Computed values

crystal; space group; case; theory; remark; result
CsBiSTe(11-20) surface; No. 160; d_slab = 8.7 Å; r2SCAN+D4; -; CBM depth below vacuum 2.3 eV
TaW4MoN6; No. 187; -; DFT-PBEsol; -; DOS within ~0.4 eV of EF 0.465 states/eV per atom
Ti2MnPd3Cd2; No. 69; -; DFT-PBEsol; doubtful; magnetic moment per atom 0.1 Bohr magnetons per atom
Mg2HgSe3; No. 9; -; MACE-MPA-0 (machine-learned potential); -; incompressibility 43 GPa
ζ-Cu10Sn3; No. 176; Cu-site Mn (Mn_Cu) (site 1 of 4), 1 of 20 replaced; DFT-HSE06; -; ΔE_sub 0.1 eV
CuCd6InO8; No. 111; neutral O monovacancy (V_O) (next to 3 Cd and 1 Cu), 32-atom supercell, elemental reference states; DFT-HSE06; doubtful: it includes the strain energy of another functional's geometry; ΔEf 1.8 eV
TiFeSi; Pnma; neutral Fe-on-Si antisite, 24-atom cell, from the pure elements; DFT-PBEsol; -; ΔEf 2.7 eV
Pt2Au3; R-3m; (10-11) surface, 7.3 Å film; DFT-r2SCAN; -; "average distance from each atom to its closest neighbor 2.724 Å; slab thickness between the outermost nuclei 6.561 Å; minimum interatomic distance 2.697 Å"